Calculated properties

wurtzite zinc(II) oxide [P63mc], sodium interstitial (Na_i), charge +1; hybrid DFT (HSE06); on-site force constant of Na (softest direction): 8.2 eV/Å²; on-site force constant of Na (intermediate direction): 11.9 eV/Å²; on-site force constant of Na (stiffest direction): 11.9 eV/Å²